First-principles data

Q: What does DFT-PBEsol give for α-cristobalite silica (P41212, no. 92) (uniaxial strain ∥ [001]: +3%, transverse dimensions constant)?
A: The energy relative to the unstrained cell is 1.849 meV/atom and the uniaxial stress, positive in tension is 1.341 GPa.

Task: estimate the PET-OMAD-S (machine-learned potential) result for tetragonal BaCu2As2 (P4/nmm, no. 129) (+1.2% [001]/[100] shear strain).
Answer: energy relative to the unstrained cell 0.409 meV/atom and shear stress 0.581 GPa

Task: estimate the MACE-MPA-0 (machine-learned potential) result for rhombohedral HgCd4STe4 (R3m, no. 160) ((0001)-plane biaxial strain: +1.6%, cell clamped out of plane).
Answer: energy relative to the unstrained cell 4.364 meV/atom and mean in-plane stress, positive in tension 1.216 GPa

Q: What does PET-MAD-S 1.6 (machine-learned potential) give for AlB2-type tantalum diboride (P6/mmm, no. 191) (-3% uniaxial deformation along [11-20])?
A: The energy relative to the unstrained cell is 11.73 meV/atom and the uniaxial stress, positive in tension is -13.77 GPa.

Task: estimate the PBEsol+D3(BJ) result for rhombohedral InAlO3 (R3m, no. 160) (+1% uniaxial deformation along [11-20]).
Answer: energy relative to the unstrained cell 0.647 meV/atom and uniaxial stress, positive in tension 1.859 GPa

Q: What does SCAN+rVV10 give for orthorhombic SnSiGe2 (Pmm2, no. 25) (-2.4% uniaxial deformation along [100])?
A: The energy relative to the unstrained cell is 5.362 meV/atom and the uniaxial stress, positive in tension is -2.921 GPa.

Task: estimate the PBEsol+D3(BJ)-ATM+SOC result for rutile tin dioxide (biaxial ε∥ = +1.5%, (100) plane).
Answer: energy relative to the unstrained cell 4.314 meV/atom and mean in-plane stress, positive in tension 3.822 GPa

Q: What does MACE-MPA-0+D3(BJ) (machine-learned potential) give for monoclinic CdHgZn2S4 (Cm, no. 8) (+1.5% uniaxial deformation along [010])?
A: The energy relative to the unstrained cell is 0.902 meV/atom and the uniaxial stress, positive in tension is 0.856 GPa.

Q: What does DFT (LDA) give for rhombohedral MgCdO2 (R-3m, no. 166) ((0001)-plane biaxial strain: +2%, cell clamped out of plane)?
A: The energy relative to the unstrained cell is 9.928 meV/atom and the mean in-plane stress, positive in tension is 7.041 GPa.

Task: estimate the r2SCAN+D3(BJ)-ATM result for orthorhombic CaMg2CdO4 (Cmmm, no. 65) (biaxial ε∥ = +1.5%, (001) plane).
Answer: energy relative to the unstrained cell 4.646 meV/atom and mean in-plane stress, positive in tension 4.216 GPa

Task: estimate the DFT-PBEsol result for Ag2Al2STeSe2 (C2) (-0.5% biaxial strain in the (001) plane).
Answer: energy relative to the unstrained cell 0.280 meV/atom and mean in-plane stress, positive in tension -0.367 GPa

Q: What does DFT-PBEsol give for tetragonal CaPb2SnTe4 (P4/mmm, no. 123) (biaxial ε∥ = -1.2%, (001) plane)?
A: The energy relative to the unstrained cell is 3.898 meV/atom and the mean in-plane stress, positive in tension is -1.656 GPa.

Task: estimate the rVV10 result for monoclinic GaAlS2Se (Cm, no. 8) ((100)-plane biaxial strain: +1%, cell clamped out of plane).
Answer: energy relative to the unstrained cell 1.364 meV/atom and mean in-plane stress, positive in tension 0.917 GPa

Task: estimate the PET-OMat-S+D3(BJ) (machine-learned potential) result for 1T-tin diselenide (uniaxial strain ∥ [11-20]: +4.5%, transverse dimensions constant).
Answer: energy relative to the unstrained cell 14.53 meV/atom and uniaxial stress, positive in tension 3.755 GPa

Q: What does PET-MAD-S 1.6 (machine-learned potential) give for CaMgO2 (Pmmn) (+2.4% biaxial strain in the (001) plane, other dimensions held)?
A: The energy relative to the unstrained cell is 12.45 meV/atom and the mean in-plane stress, positive in tension is 6.836 GPa.

Task: estimate the MACE-MPA-0 (machine-learned potential) result for orthorhombic ZnGeN2 (Pna21) (+2.25% biaxial strain in the (001) plane).
Answer: energy relative to the unstrained cell 13.82 meV/atom and mean in-plane stress, positive in tension 7.936 GPa

Task: estimate the AM05 result for hexagonal-diamond germanium (biaxial ε∥ = -1.2%, (11-20) plane).
Answer: energy relative to the unstrained cell 3.194 meV/atom and mean in-plane stress, positive in tension -1.852 GPa

Task: estimate the DFT (LDA) result for CaZn4Se4Te (Imm2) (+3% shear strain between [100] and [010]).
Answer: energy relative to the unstrained cell 0.722 meV/atom and shear stress 0.305 GPa

Task: estimate the PET-OMat-S+D3(BJ) (machine-learned potential) result for rhombohedral chromium silicon telluride (R-3, no. 148) (uniaxial strain ∥ [1-100]: +2.4%, transverse dimensions constant).
Answer: energy relative to the unstrained cell 4.315 meV/atom and uniaxial stress, positive in tension 2.236 GPa

Q: What does DFT-PBEsol give for alpha-strontium metasilicate (C2/c, no. 15) (biaxial ε∥ = -1.6%, (100) plane)?
A: The energy relative to the unstrained cell is 3.800 meV/atom and the mean in-plane stress, positive in tension is -2.628 GPa.

Q: What does PBEsol+D3(BJ) give for chalcopyrite copper gallium telluride (-3% uniaxial deformation along [110])?
A: The energy relative to the unstrained cell is 5.802 meV/atom and the uniaxial stress, positive in tension is -2.393 GPa.

Q: What does DFT-r2SCAN give for GaAlP2 (R3m) (+1.5% biaxial strain in the (0001) plane)?
A: The energy relative to the unstrained cell is 5.543 meV/atom and the mean in-plane stress, positive in tension is 2.950 GPa.

Task: estimate the DFT (LDA) result for tetragonal Rb2CdF4 (I4/mmm, no. 139) (biaxial ε∥ = +1.6%, (001) plane).
Answer: energy relative to the unstrained cell 2.840 meV/atom and mean in-plane stress, positive in tension 1.577 GPa

Q: What does PET-OMAD-S (machine-learned potential) give for orthorhombic HfNi5 (Cmmm, no. 65) (biaxial ε∥ = -3%, (100) plane)?
A: The energy relative to the unstrained cell is 18.65 meV/atom and the mean in-plane stress, positive in tension is -9.006 GPa.

Task: estimate the r2SCAN+rVV10 result for rhombohedral Cd5ZnSSe5 (R3, no. 146) ((0001)-plane biaxial strain: +1%, cell clamped out of plane).
Answer: energy relative to the unstrained cell 2.127 meV/atom and mean in-plane stress, positive in tension 1.244 GPa

Task: estimate the DFT-PBEsol result for Zn4InGaO7 (P63/mmc) (-1.2% biaxial strain in the (0001) plane).
Answer: energy relative to the unstrained cell 2.895 meV/atom and mean in-plane stress, positive in tension -3.347 GPa

Q: What does r2SCAN+D3(BJ)-ATM give for trigonal Cd3Zn3S2Se4 (P3m1, no. 156) (-0.8% uniaxial deformation along [1-100])?
A: The energy relative to the unstrained cell is 0.275 meV/atom and the uniaxial stress, positive in tension is -0.452 GPa.

Q: What does MACE-MPA-0 (machine-learned potential) give for B2 cobalt aluminide ((111)-plane biaxial strain: +3%, cell clamped out of plane)?
A: The energy relative to the unstrained cell is 27.45 meV/atom and the mean in-plane stress, positive in tension is 11.60 GPa.

Task: estimate the DFT-r2SCAN result for RbLiCdO2 (C2/m) (+3% biaxial strain in the (001) plane).
Answer: energy relative to the unstrained cell 9.365 meV/atom and mean in-plane stress, positive in tension 2.981 GPa

Q: What does DFT-r2SCAN give for rock-salt barium oxide (Fm-3m, no. 225) ((001)-plane biaxial strain: +2.4%, cell clamped out of plane)?
A: The energy relative to the unstrained cell is 12.59 meV/atom and the mean in-plane stress, positive in tension is 3.661 GPa.

Q: What does DFT-r2SCAN give for tetragonal AlB3N4 (P-4m2, no. 115) (uniaxial strain ∥ [110]: +3%, transverse dimensions constant)?
A: The energy relative to the unstrained cell is 10.74 meV/atom and the uniaxial stress, positive in tension is 17.13 GPa.

Task: estimate the DFT-PBEsol result for zinc-blende BP (F-43m) (-1% uniaxial strain along [110]).
Answer: energy relative to the unstrained cell 1.444 meV/atom and uniaxial stress, positive in tension -3.932 GPa